RhAl (space group Pm-3m), randomly placed interstitial C atoms, 11.8 per 100 lattice sites
functional: PBEsol
remark: a cell changed shape, which a film might not allow; not fully relaxed
shortest C–C distance: 2.54 angstrom
minimum interatomic distance r_min for C-Al pairs: 1.85 angstrom
minimum interatomic distance r_min for C-Rh pairs: 1.88 angstrom
shortest Al–Al distance: 2.53 angstrom
minimum interatomic distance r_min for Al-Rh pairs: 2.39 angstrom
shortest Rh–Rh distance: 2.67 angstrom

isolated Ag adatom on free-standing 1H-phase monolayer MoS2 with one S vacancy in the top surface, strained biaxially by +2% (tensile), where it lands from above
functional: r2SCAN+rVV10
remark: this method missed its lab check
h above the central plane of the sheet: 2.03 angstrom

the gas-phase dissociative ionization e⁻ + HCOOMe → CH2OCHO⁺ + H + 2 e⁻, parent molecule: methyl formate
functional: PBE0-D3(BJ)//ωB97X-D3(BJ)
thermodynamic threshold (T = 0 K): 12.05 eV

(101) surface of α-cristobalite SiO2 with a single-silanol density of 4.9 nm⁻², C atom (in C3H8ClOSi; bonded to 3 H and C) of the adsorbed product of the step O-Si(nPr)Cl2* + H2O → O-Si(nPr)Cl(OH)* + HCl (earlier: Si(nPr)Cl3 binds at O-H and loses Cl as HCl), coverage 0.61 per nm²
functional: r2SCAN+rVV10
remark: the product may have lower forms
length of the C–H bond: 1.09 angstrom
carbon–carbon bond length: 1.52 angstrom
vertical distance above the highest heavy atom of the adsorbate-free surface: 1.6 angstrom